First-principles data

According to PBEsol, AsNbPTa in No. 7 has an atomic volume of 16.3 Å3/atom.
At the HSE06 level, Cl6InNa2Rh in No. 146 shows an atomic volume of 26.2 Å3/atom.
According to optB88-vdW, RuCoAl in Cmcm (+1.6% biaxial strain in the (001) plane) has a theoretical band gap of 0.00 eV.
According to optB88-vdW, Zr6HfAl in P-6m2 (remark: without LO-TO splitting) has an ω_max(Γ) of 227 cm-1.